When C₄H₄Br₂HgN₂ in C2/c is calculated with r²SCAN+D3(BJ), the electron band mass is 2.33 m₀. We ran WC on Pb2HgTe2Cl2 in C2/m (remark: doubtful) and found that its electron band mass is 0.32 m₀. We ran r²SCAN+D3(BJ) on elemental nitrogen in P6₃/mmc (+1% (0001) biaxial strain) and found that its electron band mass is 1.65 m₀. We ran PBEsol on Si₃P₄ in P4̄3m (same cell size and shape as Si₃As₄) and found that its electron band mass is 0.44 m₀. We ran r²SCAN on CsNa2SbSe4 in I-42m and found that its electron band mass is 0.81 m₀. When cubic double perovskite TaBiBa₂O₆ (10 GPa) is calculated with HSE06, the electron band mass is 0.82 m₀. We ran PBEsol on gamma-TeO2 in P212121 and found that its electron band mass is 0.59 m₀. We ran PBEsol on copper manganese hafnium sulfide (Cu₂MnHfS₄) in I4̄2m (+2% equibiaxial strain in (010), other strain components zero) and found that its electron band mass is 1.01 m₀. When SnGeSi₄N₈ in Pm (-1% strain applied along the [100] axis) is calculated with r²SCAN, the electron band mass is 0.44 m₀. When strontium lead selenide (Sr₅PbSe₆) in P3̄1m is calculated with PBEsol (remark: doubtful), the electron band mass is 0.81 m₀. We ran LDA on SiP₂O₆F₂ in P3̄ (-0.75% (0001) biaxial strain) and found that its electron band mass is 0.90 m₀. We ran PBEsol on Li14P2N6O3 in P-3 (+1.2% biaxial strain in the (0001) plane) and found that its electron band mass is 0.63 m₀. We ran r²SCAN+rVV10 on ZrTiPd2Si2 in R3m (+0.8% biaxial strain in the (11-20) plane) (remark: doubtful) and found that its electron band mass is 0.98 m₀. We ran HSE06 on Nb₉AsO₂₅ in P4/n (+1.5% strain applied along the [110] axis) and found that its electron band mass is 1.09 m₀. When CuGaSi2O6 in R3 is calculated with PBEsol (remark: doubtful: the gap is so narrow that the bands may be inverted), the electron band mass is 0.36 m₀. We ran r²SCAN on Al₅P₂AsSb₂ in Imm2 and found that its electron band mass is 0.27 m₀. We ran rVV10 on C7H6N2 in P21 (at 2 GPa) and found that its electron band mass is 2.67 m₀. When zinc aluminum gallium oxide (Zn₄AlGaO₇) in P6₃/mmc is calculated with r²SCAN, the electron band mass is 0.25 m₀. We ran PBEsol on thallium gallium oxide (TlGaO₂) in Ima2 and found that its electron band mass is 0.47 m₀. We ran rev-vdW-DF2 on lanthanum orthotantalate in Pbca (+2.4% (001) biaxial strain) and found that its electron band mass is 0.73 m₀. We ran PBEsol on ScSr₂O₃F in P4/nmm and found that its electron band mass is 0.45 m₀. We ran PBEsol on strontium hexafluoroplumbate(IV) in R3̄ (same cell size and shape as SrSnF₆) and found that its electron band mass is 1.01 m₀. We ran HSE06+D3 on C₁₂H₂₄N₂Te₂ in P1̄ and found that its electron band mass is 2.52 m₀. When potassium barium tantalum oxide (K₂BaTa₂O₇) in I4/mmm is calculated with LDA, the electron band mass is 0.42 m₀.